{"compound": "BaMg₂Sn₂", "space_group": "P4/nmm, tetragonal", "method": "r²SCAN, with independent particles", "Im(ñ) of the film at 193 nm": 1.89, "film RI at 193 nm": 0.60}
{"compound": "SrInAs", "space_group": "Pnma", "method": "r²SCAN+rVV10, with independent particles", "Im(ñ) of the film at 193 nm": 1.77, "film RI at 193 nm": 1.07}
{"compound": "CaY₄Hg₂Te₂", "space_group": "Cmce, orthorhombic", "method": "r²SCAN+rVV10, with independent particles", "Im(ñ) of the film at 193 nm": 1.93, "film RI at 193 nm": 1.57}
{"compound": "hexagonal Bi₂Ge₂Te₅", "method": "r²SCAN+D4 with the gap of HSE06, with independent particles", "Im(ñ) of the film at 193 nm": 1.10, "film RI at 193 nm": 1.09}
{"compound": "Zr₃AsTe₃", "space_group": "P2₁/m, monoclinic", "method": "r²SCAN+rVV10, with independent particles", "Im(ñ) of the film at 193 nm": 2.13, "film RI at 193 nm": 1.66, "thickness needed to block 193 nm light to OD 3 [nm]": 51}
{"compound": "Y₂Co₃Ru", "space_group": "R3̄m, rhombohedral", "method": "r²SCAN, with independent particles", "Im(ñ) of the film at 193 nm": 1.95, "film RI at 193 nm": 1.09}
{"compound": "Ba₂NiUO₆", "space_group": "Fm3̄m, cubic", "method": "r²SCAN+U with the gap of HSE06, with independent particles", "Im(ñ) of the film at 193 nm": 0.68, "film RI at 193 nm": 2.27}
{"compound": "Cr₃Se₈", "space_group": "R3̄, rhombohedral", "method": "r²SCAN, with independent particles", "Im(ñ) of the film at 193 nm": 1.45, "film RI at 193 nm": 1.40}
{"compound": "Ba₇Ti₂Nb₄O₂₁", "space_group": "R3̄m, rhombohedral", "method": "r²SCAN with the gap of HSE06, with independent particles", "Im(ñ) of the film at 193 nm": 1.33, "film RI at 193 nm": 2.33}
{"compound": "K₂Cu₃Ge₅O₁₄", "space_group": "P1̄, triclinic", "method": "r²SCAN+U with the gap of HSE06, with independent particles", "Im(ñ) of the film at 193 nm": 0.35, "film RI at 193 nm": 1.93}
{"compound": "B2 RhGa", "space_group": "Pm-3m", "method": "r²SCAN, with independent particles", "Im(ñ) of the film at 193 nm": 2.00, "film RI at 193 nm": 2.65, "thickness needed to block 193 nm light to OD 3 [nm]": 51}
{"compound": "NdAlGe", "space_group": "I41md", "method": "r²SCAN, with independent particles", "Im(ñ) of the film at 193 nm": 2.33, "film RI at 193 nm": 1.15, "thickness needed to block 193 nm light to OD 3 [nm]": 48}
{"compound": "NdGeF", "space_group": "Cmcm, orthorhombic", "method": "r²SCAN, with independent particles", "Im(ñ) of the film at 193 nm": 1.94, "film RI at 193 nm": 1.36}
{"compound": "LiBi", "space_group": "Fm3̄m, cubic", "method": "r²SCAN+rVV10, with independent particles", "Im(ñ) of the film at 193 nm": 1.74, "film RI at 193 nm": 0.99}
{"compound": "La₃GaSe₆", "space_group": "Cmc2₁, orthorhombic", "method": "r²SCAN with the gap of HSE06, with independent particles", "Im(ñ) of the film at 193 nm": 2.11, "film RI at 193 nm": 2.30}
{"compound": "Y2Fe5Ni3B2", "space_group": "P6mm", "method": "r²SCAN, with independent particles", "Im(ñ) of the film at 193 nm": 1.82, "film RI at 193 nm": 1.42}
{"compound": "La5AuIn2", "space_group": "Pbam", "method": "r²SCAN, with independent particles", "Im(ñ) of the film at 193 nm": 1.94, "film RI at 193 nm": 1.00, "thickness needed to block 193 nm light to OD 3 [nm]": 58}
{"compound": "tetragonal lithium indate", "method": "r²SCAN with the gap of HSE06, with independent particles", "Im(ñ) of the film at 193 nm": 0.46, "film RI at 193 nm": 2.19}
{"compound": "BaInAs", "space_group": "Pnma, orthorhombic", "method": "r²SCAN+rVV10, with independent particles", "Im(ñ) of the film at 193 nm": 1.86, "film RI at 193 nm": 1.11}
{"compound": "La₂Al₂Ge₃", "space_group": "C2/m, monoclinic", "method": "r²SCAN+rVV10, with independent particles", "Im(ñ) of the film at 193 nm": 2.36, "film RI at 193 nm": 1.06}
{"compound": "BaGa₃Sn", "space_group": "I4mm, tetragonal", "method": "r²SCAN+rVV10, with independent particles", "Im(ñ) of the film at 193 nm": 2.09, "film RI at 193 nm": 0.66}
{"compound": "Pr₃Be₄Si₄", "space_group": "Immm, orthorhombic", "method": "r²SCAN, with independent particles", "Im(ñ) of the film at 193 nm": 2.35, "film RI at 193 nm": 1.39, "thickness needed to block 193 nm light to OD 3 [nm]": 47}
{"compound": "Gd2Hf2O7", "space_group": "Fd-3m", "method": "r²SCAN with the gap of HSE06, with independent particles", "Im(ñ) of the film at 193 nm": 0.24, "film RI at 193 nm": 2.61}
{"compound": "GaTaBr8", "space_group": "Cmcm", "method": "r²SCAN with the gap of HSE06, with independent particles", "Im(ñ) of the film at 193 nm": 0.48, "film RI at 193 nm": 1.97}